{"formula": "CuCoB2O5", "sg": "P42/mcm", "xc": "r²SCAN+U", "computed bandgap energy [eV]": 0.4}
{"formula": "Si2 Y5", "sg": "P21/m", "xc": "r²SCAN", "computed bandgap energy [eV]": 0.0}
{"formula": "Bi2 S5 Si1", "sg": "P21", "xc": "r²SCAN+rVV10", "computed bandgap energy [eV]": 1.8}
{"formula": "FeOBr", "sg": "P3m1", "xc": "r²SCAN+U+rVV10", "computed bandgap energy [eV]": 1.1}